## (0001)-oriented rhombohedral ScInO3 surface [R-3], 14.4 Å film
DFT (LDA) results
remark: doubtful: it includes the strain energy of another functional's geometry
E_surf: 1.46 J/m2

## tetragonal Bi2O2S [I4/mmm], O-site N, 1 in 10
LAK results
remark: doubtful: it includes the strain energy of another functional's geometry
substitution energy: 4.44 eV

## ZrTaAlC [P-3m1], neutral Zr vacancy, 32-atom cell, from the pure elements
DFT-PBE results
remark: doubtful
formation energy: 5.45 eV

## NiIn2 [I4/mcm], (101) surface, 8.4 Å film
PET-OMat-S (machine-learned potential) results
E_surf: 0.64 J/m2

## GaAlSb2 [P3m1], (11-20) surface, 4.4 Å film
DFT-PBEsol results
calculated energy band gap: 1.43 eV

## (001)-oriented FeSi-type OsSi surface [P213], 4.7 Å film
revPBE results
remark: doubtful: it includes the strain energy of another functional's geometry
E_surf: 2.44 J/m2

## orthorhombic Hf2GeN4 [Imma]
DFT-r2SCAN results
average volume per atom: 12.2 Å³ per atom

## rhombohedral AgAl [R-3m]
PET-MAD-S 1.6 (machine-learned potential) results
average volume per atom: 16.5 Å³ per atom

## (010)-oriented orthorhombic SnGe2C3 surface [Imm2], 15.0 Å film, hydrogen-capped
DFT-PBEsol results
surface formation energy with respect to the bulk and H2 molecules: -0.276 J/m2

## HfMoWTiO8 [Pm]
DFT-PBEsol results
enthalpy of formation: -2.58 eV per atom

## (010)-oriented orthorhombic MoGeO4 surface [Cmmm], 10.1 Å film
DFT-PBE results
remark: not the ground state
mean nearest-neighbour (NN) spacing: 1.905 Å
extent of the slab's atomic coordinates along the surface normal: 9.419 Å
shortest interatomic distance: 1.817 Å

## trigonal GeBiSb3Te7 [P3m1]
rev-vdW-DF2 results
isotropic shear modulus μ (Hill approximation): 23.98 GPa
Hill Young's modulus E_H: 58.94 GPa
C11: 77.68 GPa
C12: 17.36 GPa
C13: 24.50 GPa

## (110)-oriented tetragonal Ti3Nb2N5 surface [I4/mmm], 6.4 Å film
DFT-PBE results
remark: doubtful: it includes the strain energy of another functional's geometry
E_surf: 1.27 J/m2

## orthorhombic Hg2ZnSTe2 [Imm2]
DFT-PBEsol results
lattice parameter a: 4.316 Å
b: 4.385 Å
lattice constant c: 18.40 Å
theoretical density: 7.190 g cm⁻³
mean nearest-neighbour (NN) spacing: 2.608 Å
shortest interatomic distance: 2.427 Å

## cubic perovskite NaSbO3
DFT (LDA) results
average DOS within approximately ±0.4 eV of the Fermi level: 0.040 states/eV per atom

## TaNb2N3 [Cm], (010) surface, 4.4 Å film
DFT-PBE results
electron work function: 4.01 eV